At the r²SCAN level, orthorhombic SnP2 (tin phosphide) (Cmmm, no. 65) shows a CIE 1976 lightness of 75, a CIELAB a* of -1, a CIELAB b* (+ yellow, − blue) of 7 and a C* (CIELAB color) of 7. At the r²SCAN level, MgRh2Sb (P4/mmm) shows a CIE 1976 lightness of 76, a CIELAB a* of 3, a CIELAB b* (+ yellow, − blue) of -3 and a C* (CIELAB color) of 4. According to r²SCAN, tetragonal intermetallic WRh2Pt (I4/mmm, no. 139) has a CIE 1976 lightness of 84, a CIELAB a* of -1, a CIELAB b* (+ yellow, − blue) of -2 and a C* (CIELAB color) of 2. According to r²SCAN, tetragonal intermetallic Sr5Pd2Ag (I4/mcm, no. 140) has a CIE 1976 lightness of 80, a CIELAB a* of 0.00, a CIELAB b* (+ yellow, − blue) of 9 and a C* (CIELAB color) of 9. According to r²SCAN+rVV10, monoclinic Ba3Al2Sb4 (barium aluminum antimonide) (C2/m, no. 12) has a CIE 1976 lightness of 69, a CIELAB a* of 1, a CIELAB b* (+ yellow, − blue) of -2 and a C* (CIELAB color) of 3. At the r²SCAN+rVV10 level, PdGeTe4 (P2/m) shows a CIE 1976 lightness of 92, a CIELAB a* of -1, a CIELAB b* (+ yellow, − blue) of 3 and a C* (CIELAB color) of 3. According to r²SCAN+rVV10, monoclinic LiIn2PaTe4 (lithium indium protactinium telluride) (P2/m, no. 10) has a CIE 1976 lightness of 71, a CIELAB a* of -1, a CIELAB b* (+ yellow, − blue) of -1 and a C* (CIELAB color) of 1. According to r²SCAN, LaNi2B2C (I4/mmm) has a CIE 1976 lightness of 77, a CIELAB a* of -3, a CIELAB b* (+ yellow, − blue) of 0.00 and a C* (CIELAB color) of 3.